Simulation summary

| crystal | space group | system | method | result |
|---|---|---|---|---|
| monoclinic PtRuTe4 | P21/c, no. 14 | - | r2SCAN+rVV10 | magnetic moment per atom 0.00 Bohr magnetons per atom |
| tetragonal MgBe12C5N2 | I-4m2, no. 119 | - | r2SCAN+rVV10 | magnetic moment per atom 0.00 Bohr magnetons per atom |
| tetragonal SrY2Sc2Si2S | P4/mmm, no. 123 | - | r2SCAN | calculated density 3.80 g/cc; energy above the convex hull of competing phases 60 meV atom⁻¹; E_coh per atom 4.91 eV/atom; electronic density of states at the Fermi level N(E_F) 0.85 per eV per atom |
| monoclinic CaTi3O7 | P21/m, no. 11 | interstitial H (H_i) | derived from HSE06, and from the study of a defect (r2SCAN, against HSE06's band edges) | energy of formation of singly positively charged hydrogen with the Fermi energy at the hydrogen donor level 1.75 eV |